First-principles data

We ran DFT-r2SCAN on NbMoRuCo (F-43m) (+2.4% uniaxial strain along [111]) and found that its density of states within about 0.2 eV of the Fermi level is 0.904 states/eV per atom, its mean Fermi velocity is 3.135 10⁵ m/s, its spin polarisation near the Fermi level is 5.60 % and its largest spin moment on one atom is 1.964 μB.

When ordered SnPtS3Te0.5Se0.5 (P1) is calculated with r2SCAN+D3(BJ), the volume is 22.2 Å³ per atom.

When ordered Ga0.8Al0.2As0.6Sb0.4 (Imm2) is calculated with DFT-HSE06, the lattice constant a is 4.149 Å, the lattice constant b is 4.150 Å, the lattice constant c is 29.24 Å, the density is 5.107 g/cm³, the mean distance to the nearest neighbour is 2.526 Å and the shortest distance from Al to its first shell of neighbours is 2.483 Å.

When Ag7In (Fm-3m) is calculated with SevenNet-0 (machine-learned potential), the bulk modulus is 86 GPa.